Crystal  Space group  Theory  Volume per atom [Å³/atom]
rhombohedral Zr-Fe-Ni-Pd compound ZrFeNiPd3  R3m, rhombohedral  PET-OMat-S (machine-learned potential)  16